[LDA] Pt5S7Se3 (P3m1, trigonal), P3m1 ordering, 10% unlike pairs (remark: doubtful: it includes the strain energy of another functional's geometry): energy per atom referenced to the P3m1-ordered phase with 20% unlike pairs = 0.927 meV/atom
[WC] MgCdZn2S4 (P3m1, trigonal), P3m1 ordering, 10% unlike pairs (remark: doubtful: it includes the strain energy of another functional's geometry): energy per atom referenced to the P3m1-ordered phase with 20% unlike pairs = 1.073 meV/atom
[LDA] Mg2CdZnTe4 (P3m1, trigonal), P3m1 ordering, 10% unlike pairs (remark: doubtful: the cell isn't fully relaxed): energy per atom referenced to the P3m1-ordered phase with 20% unlike pairs = -0.302 meV/atom
[Stillinger-Weber (force field)] Zn4S2SeTe (P3m1, trigonal), P3m1 ordering, 10% unlike pairs: energy per atom referenced to the P3m1-ordered phase with 20% unlike pairs = -0.156 meV/atom